Cu2O(100) with 5.6 bridging OH per nm² (a model of copper's native oxide), carrying the product of Ru(cymene)(chd) → C16H21Ru* + H* (by C-H scission, and then H2O leaves to the gas, taking the surface's OH with it), reaction Ru(cymene)(C6H7)* + H2 → Ru(C6H7)(H2)* + cymene (with the co-reactant's H-H bond parted), 1.43 nm² cell / r2SCAN+rVV10 (remark: not checked against measurements; a lower path may exist; from a constrained structure, not a true saddle; the precursor's own reaction is doubtful) / saddle-point energy relative to the isolated reactants: 1.46 eV
F-covered TiN(111) with all sites of the next N plane occupied by F, MoCl5 adsorbed, 0.93 nm² cell / rev-vdW-DF2//r2SCAN+rVV10 (remark: not checked against measurements) / molecular adsorption energy (negative if bound): -0.56 eV
clean Mo(110), reaction [C2H5S]* + Mo(CO)6 → [C2H5S]Mo(CO)5* + CO at a full inhibitor layer of ethanethiol (bound by EtSH → C2H5S* + ½ H2; 5.9 per nm²), less one molecule per cell,, 1.54 nm² cell, gas at 10 Pa / transition-state theory on optB88-vdW//r2SCAN+rVV10 (remark: not checked against measurements; from a constrained structure, not a true saddle; the separated products may be too high; with estimated vibrations) / base-10 logarithm of the per-site net rate in s⁻¹ at 150 °C, assuming no competing reactions: -12.7 / base-10 logarithm of the per-site net rate in s⁻¹ at 250 °C, assuming no competing reactions: -11.0 / base-10 logarithm of the per-site net rate in s⁻¹ at 350 °C, assuming no competing reactions: -9.8
amorphous SiO₂ surface bearing 4.1 OH groups per nm², reaction O-H* + Ru(EtCp)2 → O-Ru(EtCp)* + EtCpH (Ru(EtCp)2 = bis(ethylcyclopentadienyl)ruthenium) at a full inhibitor layer of 2,2,6,6-tetramethyl-3,5-heptanedione (enol) (bound by Hthd + OH* → C11H19O2* + H2O; 1.4 per nm²), 1.45 nm² cell, gas at 10 Pa / transition-state theory on rev-vdW-DF2//r2SCAN+rVV10 (remark: not checked against measurements; one patch of a glass that a learned potential made; the reference layer relaxed to a lower form; the slab has a lower form; with estimated vibrations) / log10(k_des/s⁻¹) of the gaseous product at 250 °C: 9.3 / base-10 logarithm of the reactive sticking coefficient, 250 °C: -31.4
amorphous MoO3 with 4.1 OH per nm² (a model of molybdenum's native oxide), H2O adsorbed on a full inhibitor layer of ethanol (bound by EtOH + OH* → C2H5O* + H2O; 3.4 per nm²), 1.46 nm² cell / ωB97M-V//r2SCAN+rVV10 (remark: r2SCAN+rVV10 missed its lab check on layers' densities and losses; one patch of a glass that a learned potential made) / molecular adsorption energy (negative if bound): -0.40 eV
clean Cu(111), reaction Ru(EtCp)2 → C14H17Ru* + H* (by C-H scission; Ru(EtCp)2 = bis(ethylcyclopentadienyl)ruthenium) at a full inhibitor layer of octylphosphonic acid (bound by OctPO3H2 → PC8H18O3* + ½ H2; 5.4 per nm²), less one molecule per cell,, 1.48 nm² cell / r2SCAN+rVV10 (remark: not checked against measurements; from a constrained structure, not a true saddle; the inhibitors move aside, over an unknown barrier; the reference layer relaxed to a lower form) / saddle-point energy relative to the isolated reactants: 3.09 eV / E_a from the adsorbed state: 3.60 eV / ΔE_TS = E_TS(with inhibitor) − E_TS(without inhibitor), best site on each surface: 3.14 eV
bare W(110), bis(acetylacetonato)dioxomolybdenum adsorbed on a full inhibitor layer of aniline (bound by aniline → C6H6N* + ½ H2; 2.7 per nm²), less one molecule per cell,, 1.48 nm² cell / optB88-vdW//r2SCAN+rVV10 (remark: not checked against measurements) / molecular adsorption energy (negative if bound): -4.53 eV
amorphous HfO2 with 6.7 F per nm², reaction [C4H9S]* + MoO2Cl2 → Cl* + [C4H9S]MoO2Cl at a full inhibitor layer of butanethiol (bound by BuSH + F* → C4H9S* + HF; 4.2 per nm²), 1.19 nm² cell / r2SCAN+rVV10 (remark: not checked against measurements; an unconfirmed saddle; one patch of a glass that a learned potential made; the slab has a lower form) / saddle-point energy relative to the isolated reactants: -0.68 eV / E_a from the adsorbed state: 0.30 eV
a-Si₃N₄ slab terminated by NH₂ (4.3 nm⁻²) and NH (4.3 nm⁻²), bis(1-dimethylamino-2-propoxo)copper adsorbed, 2.33 nm² cell / r2SCAN+rVV10 (remark: one patch of a glass that a learned potential made; the slab has a lower form) / change in the cell's dipole moment on adsorption (positive if its positive end points outward): 0.05 e Å / ZPE correction to the adsorption energy: 0.04 eV / ΔS_ads (harmonic, 250 °C, 1 bar): -203 J/(mol K)
bare Ru(0001), reaction HfCpCl3 → Hf(C5H5)Cl2* + Cl* (HfCpCl3 = trichloro(cyclopentadienyl)hafnium) at a full inhibitor layer of bis(dimethylamino)dimethylsilane (bound by SiMe2(NMe2)2 → SiC6H17N2* + ½ H2; 1.9 per nm²), 1.57 nm² cell, gas at 10 Pa / transition-state theory on optB88-vdW//r2SCAN+rVV10 (remark: not checked against measurements; from a constrained structure, not a true saddle; the inhibitors move aside, over an unknown barrier; the top may be a constrained point on the way into the layer; with estimated vibrations) / base-10 logarithm of the per-site net rate in s⁻¹ at 150 °C, assuming no competing reactions: -9.6 / base-10 logarithm of the per-site net rate in s⁻¹ at 250 °C, assuming no competing reactions: -8.1 / base-10 logarithm of the per-site net rate in s⁻¹ at 350 °C, assuming no competing reactions: -7.3
wurtzite CoO(0001) with 5.7 bridging OH per nm² (a model of native cobalt oxide), reaction [C4H9O3P]* + Ru(tmm)(CO)3 → [C4H9O3P]Ru(tmm)(CO)2* + CO (Ru(tmm)(CO)3 = tricarbonyl(trimethylenemethane)ruthenium) at a full inhibitor layer of butylphosphonic acid (bound by BuPO3H2 → PC4H10O3* + H*; 2.8 per nm²), less one molecule per cell,, 1.40 nm² cell, gas at 10 Pa / transition-state theory on optB88-vdW//r2SCAN+rVV10 (remark: not checked against measurements; an unconfirmed saddle; this method nearly closes the oxide's gap; with estimated vibrations) / base-10 logarithm of the per-site net rate in s⁻¹ at 150 °C, assuming no competing reactions: -9.5 / base-10 logarithm of the per-site net rate in s⁻¹ at 250 °C, assuming no competing reactions: -7.6 / base-10 logarithm of the per-site net rate in s⁻¹ at 350 °C, assuming no competing reactions: -6.5
native oxide of tungsten, modeled as amorphous WO₃ with 4.1 OH per nm², reaction O-H* + Mo(NMe2)4 → O-Mo(NMe2)3* + HNMe2 (Mo(NMe2)4 = tetrakis(dimethylamido)molybdenum), 1.46 nm² cell / optB88-vdW//r2SCAN+rVV10 (remark: r2SCAN+rVV10 missed its lab check on barriers; a lower path may exist; one patch of a glass that a learned potential made) / E_a from the adsorbed state: 0.27 eV / saddle-point energy relative to the isolated reactants: -1.95 eV